Simulation summary

Compound; Symmetry; Method; Remark; Result
orthorhombic ordered YSi0.5Ge0.5; Amm2, #38; hybrid DFT (HSE06); doubtful: it includes the strain energy of another functional's geometry; E_f -0.96 eV per atom
La4Au3Pb; Pmm2; DFT (r2SCAN); -; elastic-constant Debye temperature T_D 138.7 K
tetragonal SnRhIrSc3; I4/mmm, #139; GAM; -; computed bandgap energy 0.00 eV
Zr2N2Te; P63/mmc; PET-OMAD-S (machine-learned potential); -; "elastic stiffness constant C44 74.46 GPa; Poisson's ratio from the Hill-averaged bulk and shear moduli 0.288; v_L (polycrystal) 5.740 km s⁻¹; aggregate shear-wave velocity V_S 3.133 km s⁻¹; elastic-constant Debye temperature T_D 410.0 K"